Simulation summary

Formula  Space group  Case  Theory  Remark  ΔE_sub [eV]
LaPdIn₄  P2₁/m  Cd substituting for In (6-fold site), site fraction 1/16  MACE-MPA-0 (machine-learned potential)  -  0.1
LaRh₆Ge₃As  P-6m2  Bi substituting for Ge, site fraction 1/9  HSE06 hybrid DFT  -  1.8
tetragonal PbTiO3  P4mm  P substituting for Ti, 1 in 8  HSE06 hybrid DFT  doubtful: it includes the strain energy of another functional's geometry  5.8
TaNbSn₄  I4/mcm  As substituting for Sn, site fraction 1/16  r2SCAN+SOC  -  -0.4